formula & space group & case & experiment & method & remark & result \\
\hline
Sr2Fe2OSe2F2 & I4/mmm & (100) surface, 8.0 Å film & - & DFT (PBEsol) & - & density of states within about 0.2 eV of the Fermi level 0.526 states/eV per atom; spin polarisation near the Fermi level -26.66 %; largest spin moment on one atom 3.059 μB \\
NiAgIn2(100) surface & Imm2, no. 44 & 8.8 Å film & - & DFT-LDA & - & density of states within about 0.2 eV of the Fermi level 0.464 states/eV per atom \\
Zr2AuAg(100) surface & I4/mmm, no. 139 & 8.5 Å film & - & HISS & doubtful & density of states within about 0.2 eV of the Fermi level 0.868 states/eV per atom \\
LaRhNP(100) surface & P4/nmm, no. 129 & 7.8 Å film & - & r2SCAN meta-GGA & - & density of states within about 0.2 eV of the Fermi level 0.563 states/eV per atom \\
Mg5Ni & P4/mmm & (101) surface, 9.0 Å film & - & DFT-LDA & doubtful & density of states within about 0.2 eV of the Fermi level 0.487 states/eV per atom \\
Mo2Sb3(100) surface & C2/m, no. 12 & 17.8 Å film & - & r2SCAN meta-GGA & - & density of states within about 0.2 eV of the Fermi level 0.420 states/eV per atom \\
Ba2PtCuZn6(10-10) surface & R-3m, no. 166 & 7.6 Å film & - & HSE06 hybrid DFT & - & density of states within about 0.2 eV of the Fermi level 0.437 states/eV per atom \\
Ti5Ru6As & - & (001) film, about 13 Å thick (on the ordered crystal's own axes), with V for the outermost Ti & - & DFT (PBEsol) & - & density of states within about 0.2 eV of the Fermi level 0.635 states/eV per atom; spin polarisation near the Fermi level -4.08 %; largest spin moment on one atom 0.701 μB \\
MoCr8 & - & (101) film, about 8 Å thick ({310} on the underlying cubic axes), with W for the outermost Cr & - & HSE06 hybrid DFT & - & density of states within about 0.2 eV of the Fermi level 0.627 states/eV per atom \\
NbRhPtCu(100) surface & I-4m2, no. 119 & 7.8 Å film & - & r2SCAN+D3(BJ)+SOC & - & density of states within about 0.2 eV of the Fermi level 0.961 states/eV per atom \\
MgTaRu2(110) surface & Fm-3m, no. 225 & 6.6 Å film & - & DFT (PBEsol) & - & density of states within about 0.2 eV of the Fermi level 0.761 states/eV per atom \\
Fe5Si(10-10) surface & P-3m1, no. 164 & 13.6 Å film & - & DFT (PBEsol) & - & density of states within about 0.2 eV of the Fermi level 0.879 states/eV per atom; spin polarisation near the Fermi level -18.94 %; largest spin moment on one atom 2.602 μB \\
EuOF & R-3m & (0001) surface, 6.4 Å film & - & PBEsol+SOC & - & density of states within about 0.2 eV of the Fermi level 1.893 states/eV per atom; largest spin moment on one atom 6.009 μB; largest orbital moment on one atom, in size 1.263 μB \\
ScHf4Rh5(110) surface & P4/mmm, no. 123 & 9.2 Å film & - & r2SCAN meta-GGA & - & density of states within about 0.2 eV of the Fermi level 0.533 states/eV per atom \\
AuSn2Sb & R3m & - & - & HSE06 hybrid DFT & - & density of states within about 0.2 eV of the Fermi level 0.436 states/eV per atom; mean Fermi velocity 9.794 10⁵ m/s \\
In5P3As2(11-20) surface & R-3m, no. 166 & 7.8 Å film & - & DFT (PBEsol) & doubtful & density of states within about 0.2 eV of the Fermi level 0.389 states/eV per atom \\
TiTa2Nb2(100) surface & C2/m, no. 12 & 13.4 Å film & - & DFT (PBEsol) & - & density of states within about 0.2 eV of the Fermi level 1.390 states/eV per atom \\
MgAu8Ga2(110) surface & C2/m, no. 12 & 7.7 Å film & - & HSE06 hybrid DFT & - & density of states within about 0.2 eV of the Fermi level 0.209 states/eV per atom \\
TaCo4Al3(100) surface & I4/mmm, no. 139 & 4.1 Å film & - & HSE12 & - & density of states within about 0.2 eV of the Fermi level 0.181 states/eV per atom; spin polarisation near the Fermi level 14.29 %; largest spin moment on one atom 1.731 μB \\
BaPdGa & P213 & (110) surface, 9.6 Å film & - & DFT (PBEsol) & - & density of states within about 0.2 eV of the Fermi level 0.645 states/eV per atom \\
MAX-phase Hf2AlC(11-20) surface & - & 6.5 Å film & - & r2SCAN meta-GGA & - & density of states within about 0.2 eV of the Fermi level 0.583 states/eV per atom \\
CrSi2-type tantalum digermanide & - & - & - & r2SCAN meta-GGA & - & density of states within about 0.2 eV of the Fermi level 0.342 states/eV per atom \\
UPdIn & P-62m, no. 189 & - & ordered moment 1.5 μB (ZrNiAl type, single crystal, for U, square-up +-++- structure below 8.5 K, neutron diffraction) & r2SCAN+SOC & - & density of states within about 0.2 eV of the Fermi level 1.149 states/eV per atom; largest spin moment on one atom 2.361 μB; largest orbital moment on one atom, in size 1.265 μB \\
Mg3In2Ga & - & (010) film, about 14 Å thick ({110} on the underlying tetragonal axes), with Pb for the outermost Ga & - & DFT (PBEsol) & doubtful & density of states within about 0.2 eV of the Fermi level 0.472 states/eV per atom \\
Pt2Cu3(110) surface & P4_2/m, no. 84 & 8.2 Å film & - & WC & - & density of states within about 0.2 eV of the Fermi level 0.641 states/eV per atom \\
La4Ag2O(001) surface & I4/mmm, no. 139 & 15.1 Å film & - & HSE06 hybrid DFT & - & density of states within about 0.2 eV of the Fermi level 0.613 states/eV per atom \\
V5Cu & Cmmm, no. 65 & - & - & r2SCAN+rVV10 & - & density of states within about 0.2 eV of the Fermi level 1.123 states/eV per atom \\
ScVB4 & - & (11-20) film, about 8 Å thick, with Y for the outermost Sc & - & HSE06 hybrid DFT & - & density of states within about 0.2 eV of the Fermi level 0.212 states/eV per atom \\
La8Zn & - & (110) film, about 8 Å thick ({100} on the underlying cubic axes), with Sm for the outermost La & - & DFT (PBEsol) & - & density of states within about 0.2 eV of the Fermi level 6.954 states/eV per atom; spin polarisation near the Fermi level 85.75 %; largest spin moment on one atom 5.965 μB \\
PtAu2 & P-3m1 & (10-10) surface, 12.2 Å film & - & DFT-LDA & - & density of states within about 0.2 eV of the Fermi level 0.500 states/eV per atom \\
UAsS & P4/nmm & (001) surface, 7.9 Å film & - & rVV10 & - & density of states within about 0.2 eV of the Fermi level 1.254 states/eV per atom; spin polarisation near the Fermi level 85.66 %; largest spin moment on one atom 2.293 μB \\
Zr3Fe2Cu & - & (110) film, about 9 Å thick, with Ag for the outermost Cu & - & r2SCAN meta-GGA & - & density of states within about 0.2 eV of the Fermi level 0.753 states/eV per atom \\